When the reaction Al-O + HF → Al-F + H-O of one molecule with one Al-O bond in amorphous phase of Al2O3 (single 1.88 Å bond picked for low TS energy, attacked Al 5-fold coordinated by O, leaving O 3-fold coordinated by Al with its other bonds at 94° and 131° to this one) is calculated with rev-vdW-DF2 on r2SCAN+rVV10 geometries (remark: not checked against measurements; a learned potential made the glass; other bonds change too; the search is unsure in glasses with a metal), the pre-reactive complex energy relative to the separated reactants (free molecule and empty glass) is -0.47 eV.
When rutile-phase TiO2 with 1 substitutional Hf on the Ti sublattice per 8-formula-unit supercell ((110) film clamped to the lattice of IrO2, space group Imm2, the ideal rutile cell's axes a ≤ b) is calculated with PBEsol on r2SCAN+rVV10 geometries (remark: not checked against measurements; functionals give different space groups; for one orientation of the dopants), the mean Born effective charge Z*aa of O is -3.16 e, the average Born effective charge of O along the b axis is -3.16 e and the ⟨Z*cc⟩ of O is -3.37 e.
When an indium atom occupying a germanium lattice site in α-quartz GeO2 [P3121] is calculated with HSE06, the closest indium–oxygen distance, charge state +3 is 1.96 Å, the off-center distance of the In dopant, charge state +3 is 2.04 Å, the closest indium–oxygen distance, charge state -1 is 2.01 Å and the off-center distance of the In dopant, charge state -1 is 0.15 Å.
We ran transition-state theory on optB88-vdW//r2SCAN+rVV10 on MoO2Cl2 adsorbed on a full inhibitor layer of pyridine (bound by pyridine → C5H4N* + H*; 3.8 per nm²), less one molecule per cell, on bare C54-TiSi2(001) (1.57 nm² cell) (remark: not checked against measurements; the slab has a lower form; with estimated vibrations) and found that its Arrhenius activation energy of molecular desorption at 400 °C is 1.63 eV, its log10 of the molecular desorption rate constant in s⁻¹ at 250 °C is 2.1, its log10 of the molecular desorption rate constant in s⁻¹ at 400 °C is 5.7 and its log10 of the molecular desorption rate constant in s⁻¹ at 550 °C is 7.9.
When the reaction BuSH → SBu* + H* (by S-H scission, opening one of the surface's Si-Ge bonds; BuSH = butanethiol) on Si0.5Ge0.5(100), with OH on each dimer's Si and H on its Ge, on alternate sides of the row (1.22 nm² cell) is calculated with ωB97M-V//r2SCAN+rVV10 (remark: r2SCAN+rVV10 missed its lab check on barriers; one random arrangement of the alloy), the ΔE‡ (from the adsorbed state) is 1.33 eV and the TS energy relative to separated reactants is 0.66 eV.
We ran a mean-field microkinetic model on rev-vdW-DF2 (worse than guessing on published processes) on thermal ALD of Mo on Mo(110) from MoOF4, then (CH3)2NNH2 (doses: 10 Pa for 2 s then 100 Pa for 10 s, with 5 s purges) (remark: this model missed its lab check; saturation is unsure, as dense layers rebuild the surface; no growth of Mo, with solid MoO2 favoured; that may be false, as this functional puts deposition too far uphill) and found that its net growth per cycle of molybdenum at a deposition temperature of 200 °C is 0.00 atoms/nm², its net growth per cycle of molybdenum at a deposition temperature of 300 °C is 0.00 atoms/nm² and its net growth per cycle of molybdenum at a deposition temperature of 400 °C is 0.00 atoms/nm².
We ran r²SCAN on a Zn atom (bonded to 4 O; 3.27 Å from the defect) at an O vacancy holding two H (charge +2; as one H on metal and a hydroxyl; the missing O was bonded to 1 Ga and 3 Zn; nearest metals Ga at 1.9 Å, Zn at 1.9 Å, Zn at 2.1 Å, Zn at 2.8 Å and Zn at 3.3 Å) in amorphous Ga-Zn oxide (Ga:Zn = 1:2) (remark: such values missed their lab check; a learned potential made the glass) and found that its electric quadrupole interaction constant C_Q(⁶⁷Zn) is -24.0 MHz and its electric field gradient asymmetry parameter is 0.61.
When the reaction Pt(CH3)2(cod)(g) + SiH4(g) → PtSi(s) + 5 C2H2(g) + 6 H2(g) (cod: 1,5-cyclooctadiene) is calculated with RPBE//rev-vdW-DF2 (remark: this method missed its lab check, putting depositions too far uphill), the reaction energy from total electronic energies is 10.14 eV, the Gibbs free energy of reaction at 200 °C and 1 bar partial pressure of each gas is 2.59 eV, the Gibbs free energy of reaction at 300 °C and 1 bar partial pressure of each gas is 1.29 eV and the Gibbs free energy of reaction at 400 °C and 1 bar partial pressure of each gas is -0.03 eV.
We ran r²SCAN on an In atom (neighbours O at 2.03, 2.13, 2.17 and 2.22 Å; H at 1.78 Å; nearest metal Zn at 3.02 Å; 1.78 Å from the defect) at an O vacancy holding two H (charge +2; as one H on metal and a hydroxyl; the missing O was bonded to 3 In; nearest metals In at 2.0 Å, In at 2.1 Å, In at 2.3 Å, Zn at 3.1 Å and In at 3.2 Å) in InGaZnO4 (amorphous) (remark: not checked against measurements; a learned potential made the glass; without the cell's charged background, about 0.2 eV higher per unit of positive charge; with the core hole its sign may differ) and found that its initial-state In 1s core-level binding energy shift relative to the In average in the defect-free film is 0.15 eV and its defect-induced initial-state shift in the In 1s binding energy of the same atom is 0.30 eV.
When the reaction MoO* → Mo* + O* on Si-terminated tetragonal MoSi2(112) is calculated with rev-vdW-DF2 (remark: this method puts whole depositions too far uphill), the ΔE_rxn (species adsorbed separately) is 0.44 eV.
When the cleavage of the Ge–H bond in GeF3-H by aqueous HF (3 additional explicit H₂O, etchant at 1 mol L⁻¹, associative reaction path) is calculated with PBE0-D3(BJ)/SMD//B3LYP-D4 (remark: this method missed its lab check; no saddle was found, so a constrained structure stands in for it), the free energy of the Ge–O bond-forming transition state TS1 relative to the isolated reactants at 25 °C is 33.6 kJ mol⁻¹.
When trimethylindium adsorbed on OH-terminated amorphous SiO2 (4.1 OH nm⁻²) (A = 1.45 nm², P = 10 Pa) is calculated with transition-state theory on rev-vdW-DF2//r2SCAN+rVV10 (remark: not checked against measurements; one patch of a glass that a learned potential made; the slab has a lower form), the log10(equilibrium coverage) of the molecularly adsorbed species at 250 °C, as a fraction of sites and with reactions neglected is -8.8.
We ran optB88-vdW//r2SCAN+rVV10 on the reaction [C2H3O2]* + HfCpCl3 → Cl* + [C2H3O2]Hf(C5H5)Cl2* (HfCpCl3 = trichloro(cyclopentadienyl)hafnium) at a full inhibitor layer of acetic acid (bound by AcOH → C2H3O2* + ½ H2; 7.6 per nm²), less one molecule per cell, on clean (0001) surface of ruthenium (1.57 nm² surface unit cell) (remark: not checked against measurements) and found that its TS energy relative to separated reactants is 0.36 eV, its ΔE‡ (from the adsorbed state) is 0.93 eV and its E(adsorbed products) − E(separated reactants) is -1.14 eV.
We ran HSE06 on one added water molecule (whole or as two hydroxyls) in amorphous In-Ga-Zn oxide (In:Ga:Zn = 4:2:3) (remark: a learned potential made the glass; not checked against measurements, and a related check on crystals missed) and found that its standard deviation over sites beside voids of the energy as two hydroxyls less that as the whole molecule is 0.28 eV.
When In at the Σ9 symmetric tilt grain boundary with [1-10] tilt axis and (221) habit plane in fcc Cu (replacing copper 1.6 Å from the grain-boundary plane, one solute atom for every 0.77 nm²) is calculated with r²SCAN (remark: this method missed its lab check), the segregation energy from substitutional solution in bulk copper (negative when the solute is bound) is -0.31 eV.
We ran RPBE//r2SCAN+rVV10 on the etch step (*Si)SiF3 + *Si-F → *Si + *Si + SiF4(g) (SiF4 leaving, with a neighbour's F; once the site has reacted with 2 F2) on Si(111), with one F on each top Si atom (1.15 nm² cell) (remark: r2SCAN+rVV10 missed its lab check on barriers; an adsorbed atom starts beneath the surface) and found that its barrier height is 0.90 eV and its reverse activation energy from the adsorbed products is 2.03 eV.
When the band of the Si-N stretch of NH2 bonded to Si (mixed with the motion of the slab's own bonds; 2 modes per cell) at the reacting site before the step N-MoF5* + NH3 → N-MoF4(NH2)* + HF (earlier: MoF6 binds at N-H and loses F as HF; one surface proton had also moved) on β-Si3N4(0001) with 6.0 NH2/nm² and 6.0 NH/nm² (1.5 nm² supercell) is calculated with PBEsol (remark: not checked against measurements), the IR band intensity per simulation cell (electric field along the surface normal) is 14 km/mol.
When the isolated neutral Fe–Y diatomic system (lowest potential curve found, separated-atom asymptote set to zero) is calculated with scalar-relativistic CCSD(T) (remark: not checked against measurements), the E_int at R = 1.1 Å is 58.76 eV, the E_int at R = 1.2 Å is 34.59 eV and the E_int at R = 1.3 Å is 19.76 eV.
We ran HSE06 on a Ga atom (bonded to 4 N at 1.94 to 1.95 Å; 5.9 Å into the GaN from the interface at the Ga face (0001) of GaN) in a stack of Si3N4/GaN (polar faces) (remark: one small model of the interface) and found that its q_IAO(Ga) in the ground state is 0.85 e.
We ran ωB97M-V/SMD//B3LYP-D4 with no outer waters on the aqueous conversion of [In(C2H6O2)(H2O)5]³⁺ (octahedral, singlet, ligand bound by 1 alcohol OH, protonated at alcohol O and coordinated alcohol O) to [In(C2H6O2)(H2O)7]³⁺ (square antiprismatic, singlet, ligand bound by 1 alcohol OH, protonated at alcohol O and coordinated alcohol O) (balanced by liquid water; ligand, in any protonation state: ethylene glycol) (remark: not checked against measurements) and found that its standard Gibbs energy change at 25 °C is 24.8 kJ mol⁻¹.
When AlTi [P4/mmm] (L10 structure, in tension along [001], other stresses relaxed) is calculated with PBEsol (remark: past the first instability in r2SCAN), the true stress σ at a tensile strain of 20% is 22.6 GPa, the true stress σ at a tensile strain of 22.5% is 24.8 GPa, the true stress σ at a tensile strain of 25% is 26.5 GPa, the true stress σ at a tensile strain of 27.5% is 27.8 GPa, the true stress σ at a tensile strain of 30% is 28.8 GPa and the true stress σ at a tensile strain of 32.5% is 29.5 GPa.
When the reaction MoO2Cl2 → MoO2Cl* + Cl* at a full inhibitor layer of 3-hexyne (bound by hexyne → C6H9* + ½ H2; 3.4 per nm²), less one molecule per cell, on clean (110) surface of tungsten (1.48 nm² surface unit cell) is calculated with r2SCAN+rVV10 (remark: not checked against measurements), the E(adsorbed products) − E(separated reactants) is -5.07 eV.
We ran rev-vdW-DF2 on Zn_Sn substitutional impurity in free-standing monolayer SnS with a puckered honeycomb lattice and found that its ground-state charge for electron chemical potential at midgap is 0.00 e.
We ran RPBE//rev-vdW-DF2 on the fragmentation of adsorbed Ta(CH2)(CH3)2Cl2 into Ta(CH3)2Cl2 and CH2 adspecies on Si-terminated TaSi2(10-12) (remark: the barrier may be far too high, as the path may not begin at the reactant's lowest pose) and found that its transition-state energy relative to the adsorbed reactant is 1.24 eV.
When AlCl3 adsorbed on bare bixbyite Y2O3(111) (coverage 0.52 per nm², intact) is calculated with RPBE-D3//r2SCAN+rVV10 (remark: not checked against measurements; counts from the monomer, though the vapour can be largely dimers; at best metastable, as a reacted form is lower in r2SCAN+rVV10), the adsorption energy, defined as E(adsorbate/surface) − E(surface) − E(free adsorbate) is -3.59 eV.
We ran TASK on TiSi2-type TiGe2 (a < b < c) (remark: not checked against measurements) and found that its resistivity–mean free path product for transport along a, constant-λ approximation is 12.8 ×10⁻¹⁶ Ω m², its resistivity–mean free path product for transport along b, constant-λ approximation is 15.1 ×10⁻¹⁶ Ω m², its product of bulk resistivity and electron mean free path for current along c, with constant mean free path is 15.4 ×10⁻¹⁶ Ω m² and its ρλ averaged over directions at constant λ is 14.3 ×10⁻¹⁶ Ω m².
We ran HSE06 (relaxed in HSE06) on an interstitial N2 molecule in amorphous In-Ga-Zn oxide (In:Ga:Zn = 3:2:1) (at a site beside a void where it rests at charge 0 as an N2 molecule, with N bonded to no metal, and N bonded to no metal, Fermi level at the conduction band minimum, against N2 gas) (remark: a learned potential made the glass; not checked against measurements; without dispersion; one site in one model) and found that its E_form, charge state 0 is 2.08 eV.
When the reaction Rh* + Hhfac(g) → Rh(hfac)(g) + 0.5 H2(g) at the added Rh atom (originally bonded to 3 Rh) on adatom-bearing Rh(111) (surface unit cell of 1.55 nm²) is calculated with r2SCAN+rVV10 (remark: not checked against measurements; a structure isn't fully relaxed; another spin state is close in energy; r2SCAN+rVV10's magnetism here may be an artefact), the ΔE_rxn per atom removed (overall reaction) is 2.42 eV.
When a-In-Ga-Zn-O (In:Ga:Zn = 1:3:6) containing an H_i defect (defect charge -1, H bridging two Zn at 1.64 and 1.69 Å, H to nearest O 2.72 Å) is calculated with r²SCAN (remark: a learned potential made the glass; this method's wavenumbers just missed their lab check), the frequency of the highest harmonic H mode is 1513 cm-1 and the Bader net charge on hydrogen is -0.42 e.
We ran r²SCAN on As on N's site in ScAl7N8 [Cm] (an ordered alloy, on the 2a site with 4 Al neighbours at a mean 1.94 Å) (remark: the spin is unsure) and found that its unpaired electron count at charge +6 is 0.0, its unpaired electron count at charge +2 is 2, its unpaired electron count at charge +1 is 1, its unpaired electron count at charge 0 is 0.0 and its m_loc(As), q = +2, PAW-sphere projection is 0.56 μ_B.
When H2 adsorbed on a full inhibitor layer of 3-hexyne (bound by hexyne + H* → C6H11*; 2.8 per nm²) on Cu2O(100) slab with 5.6 bridge-bonded OH per nm² (native Cu oxide model) (1.43 nm² surface unit cell) is calculated with r2SCAN+rVV10, the smallest adsorbate–substrate H–H separation is 2.24 Å and the q_Bader of the adsorbed molecule is 0.00 e.
When tetrakis(dimethylamido)hafnium adsorbed on a full inhibitor layer of chlorotrimethylsilane (bound by SiMe3Cl + H* → SiC3H9* + HCl; 2.5 per nm²) on amorphous HfO2 with 6.7 OH per nm² (1.19 nm² cell, gas at 10 Pa) is calculated with transition-state theory on r2SCAN+rVV10 (remark: not checked against measurements; one patch of a glass that a learned potential made; with estimated vibrations), the log10(equilibrium coverage) of the molecularly adsorbed species at 250 °C, as a fraction of sites and with reactions neglected is -7.4.